r²SCAN+rVV10 run on KGaGeTe3 in Cmcm finished: PDOS(EF) of gallium 4s orbitals per eV per atom of Ga = 0.008, PDOS(EF) of gallium 4p orbitals per eV per atom of Ga = 0.005, PDOS(EF) of germanium 4s orbitals per eV per atom of Ge = 0.019, PDOS(EF) of germanium 4p orbitals per eV per atom of Ge = 0.013, PDOS(EF) of tellurium 5s orbitals per eV per atom of Te = 0.00, PDOS(EF) of tellurium 5p orbitals per eV per atom of Te = 0.021
r²SCAN run on Ca2Ni3CuP4 in P-4m2 finished: interband imaginary permittivity ε″ at 0.5 eV = 55, interband imaginary permittivity ε″ at 0.75 eV = 40, interband imaginary permittivity ε″ at 1 eV = 36, interband imaginary permittivity ε″ at 1.25 eV = 22, interband imaginary permittivity ε″ at 1.5 eV = 13, interband imaginary permittivity ε″ at 2 eV = 9.4
r²SCAN+rVV10 shifted to the HSE06 gap run on Cs2SnI2Br4 in I4/mmm finished: ordinary refractive index at 589 nm = 2.11, refractive index along the c axis at 589 nm = 2.38
r²SCAN run on Sc2Au6In in C2/m finished: PDOS(EF) of scandium 3d orbitals per eV per atom of Sc = 0.58, PDOS(EF) of gold 5d orbitals per eV per atom of Au = 0.048, PDOS(EF) of indium 5s orbitals per eV per atom of In = 0.068, PDOS(EF) of indium 5p orbitals per eV per atom of In = 0.36
r²SCAN+U run on BiFe(AsO4)2 in I-4m2 finished: As 4s PDOS per atom integrated over occupied states = 0.5, As 4s-band center vs. VBM (occupied states) = -9.53 eV, As 4p PDOS per atom integrated over occupied states = 1.2, As 4p-band center vs. VBM (occupied states) = -5.67 eV, O 2p PDOS per atom integrated over occupied states = 5.0, O 2p-band center vs. VBM (occupied states) = -3.53 eV
r²SCAN run on Ga5Al7 in C2/m finished: 400–700 nm absorption cross section per volume of a sphere in water in the small-particle limit = 1.5 μm²/μm³, 700–1350 nm absorption cross section per volume of a sphere in water in the small-particle limit = 0.40 μm²/μm³
r²SCAN run on stillwellite-type PrGeBO5 in P31 finished: B 2p PDOS per atom integrated over occupied states = 1.0, B 2p-band center vs. VBM (occupied states) = -5.58 eV, O 2p PDOS per atom integrated over occupied states = 4.9, O 2p-band center vs. VBM (occupied states) = -2.62 eV
r²SCAN run on La2MnO2Se2 in Cmc21 finished: effective hole mass parallel to b = 2.2 m_e, effective mass of holes in the a direction = 2.5 m_e
HSE run on Tl2ScInBr6 in R-3 finished: calculated Eg = 2.89 eV
r²SCAN run on Y3NiSn7 in Amm2 finished: formation energy from the elements = -0.53 eV per atom
r²SCAN run on Sc5Sb in Cmmm finished: Sc 3d PDOS per atom integrated over occupied states = 1.9, band center ε_3d − EF of occupied Sc states = -1.13 eV, Sb 5s PDOS per atom integrated over occupied states = 1.6, band center ε_5s − EF of occupied Sb states = -10.25 eV, Sb 5p PDOS per atom integrated over occupied states = 4.0, band center ε_5p − EF of occupied Sb states = -3.62 eV
r²SCAN+rVV10 run on Cd5SeS4 in R3m finished: electric field gradient (EFG) Vzz at selenium nuclei = 4.23 ×10²¹ V/m², ηQ(Se) = 0.00
r²SCAN run on SmPd2Ge in Pnma finished: electric field gradient (EFG) Vzz at palladium nuclei = -6.37 ×10²¹ V/m², ηQ(Pd) = 0.60, abs(CQ) for Pd = 102 MHz, highest NQR transition frequency for Pd = 28.7 MHz, electric field gradient (EFG) Vzz at germanium nuclei = 5.06 ×10²¹ V/m², ηQ(Ge) = 0.88
r²SCAN+rVV10 run on Ca2Sc2Bi2As in I4/mmm finished: formation energy from the elements = -1.03 eV per atom
r²SCAN run on Y2Ni3CuGe4 in P-4m2 finished: average Bader volume of Y = 15.1 Å3, average Bader volume of Ni = 14.6 Å3, average Bader volume of Cu = 14.1 Å3, average Bader volume of Ge = 17.8 Å3
r²SCAN run on Hf6AuIn in Pm-3 finished: density of states at the Fermi level with spin-orbit coupling = 0.90 per eV per atom
r²SCAN+rVV10 run on PdSeS in P3m1 finished: spectral width of the hyperbolic regime = 0.00 eV, average interband ε₂ between 800 and 2500 nm = 44
r²SCAN run on Hf6IrSn2 in P-62m finished: optical reflectivity R at 450 nm = 47 %, optical reflectivity R at 550 nm = 51 %, optical reflectivity R at 633 nm = 53 %, optical reflectivity R at 650 nm = 53 %
HSE run on Ag2Cr3TaS8 in P1 finished: calculated Eg^dir = 1.54 eV, calculated electronic band gap Eg with SOC included = 1.47 eV
r²SCAN+U+rVV10 run on CuUI6 in C2 finished: formation energy from the elements = -0.78 eV per atom
r²SCAN run on ZnAu2(SO4)4 in Fdd2 finished: energy separation between the two highest valence bands = 0.00 eV
HSE run on Ca3Fe2O5Br2 in I4/mmm finished: calculated Eg^dir = 3.72 eV
r²SCAN+rVV10 run on Gd6RuCl10 in P-1 finished: max. atomic-sphere spin moment ms = 7.06 μB
r²SCAN+rVV10 run on La4B4Br5 in C2/m finished: interband imaginary permittivity ε″ at 0.5 eV = 19, interband imaginary permittivity ε″ at 0.75 eV = 4.4, interband imaginary permittivity ε″ at 1 eV = 2.5, interband imaginary permittivity ε″ at 1.25 eV = 1.8, interband imaginary permittivity ε″ at 1.5 eV = 1.7, interband imaginary permittivity ε″ at 2 eV = 3.4